We ran RPBE on a TiSiC2(11-20) slab (No. 156) (9.7 Å film) and found that its CBM depth below vacuum is 3.12 eV. When Ta3Mo2C5 (tantalum molybdenum carbide) (No. 71) is calculated with r2SCAN meta-GGA, the formation energy from the elements is -0.40 eV per atom. When the (100) surface of SiGe (I-4m2) (3.9 Å film, hydrogen-capped) is calculated with DFT (PBE) (remark: doubtful: it includes the strain energy of another functional's geometry), the γ (relative to bulk and molecular H2) is 0.227 J/m^2. When Ga4TaNb3O16 (gallium tantalum niobium oxide) (No. 121) is calculated with r2SCAN meta-GGA, the me* is 0.58 m0. When a Cd3MgS2Se2(010) slab (No. 8) (8.4 Å film) is calculated with HSE06@PBE, the computed smallest valence-to-conduction band gap at the same k-point is 2.715 eV. We ran AM05 on a neutral Ge interstitial in Sn2GeSi9 (P31m) (36-atom cell, from the pure elements) (remark: doubtful: it includes the strain energy of another functional's geometry) and found that its E_f is 2.11 eV. We ran PBE0@PBE on the (10-11) surface of GaAlO3 (R-3) (8.1 Å film) and found that its ionization potential (IP) is 9.01 eV. When Zn5S3SeTe (No. 44) is calculated with PET-OMat-S (machine-learned potential), the Hill shear modulus is 28.63 GPa, the E_Hill is 74.02 GPa, the Poisson's ratio (Voigt–Reuss–Hill average) is 0.293, the longitudinal wave velocity of the polycrystalline aggregate is 4.595 km/s, the transverse acoustic velocity vT in polycrystalline form is 2.488 km/s and the Debye characteristic temperature from elastic data is 292.3 K. We ran DFT (PBEsol) on a ZnBa3P2S(110) slab (No. 123) (16.5 Å film) and found that its computed energy gap is 0.55 eV. We ran r2SCAN meta-GGA on the (101) surface of TaSi2 (I4/mmm) (9.1 Å film) (remark: doubtful: it includes the strain energy of another functional's geometry) and found that its surface energy γ is 2.14 J/m^2. When the (001) surface of Li4PH (I41/a) (6.0 Å film) is calculated with MS2, the ionization potential (IP) is 3.45 eV. When TiSi3C4 (No. 156) is calculated with r2SCAN+rVV10 (remark: doubtful: it includes the strain energy of another functional's geometry), the formation energy from the elements is -0.28 eV per atom.